Computed values

With r2SCAN+rVV10, we obtain for glassy (In₂O₃)₀.₃₇₉(ZnO)₀.₃₅₉(WO₃)₀.₂₆₂ (remark: a learned potential made the glass) a high-frequency dielectric constant of 4.24 and an ε_s of 17.4.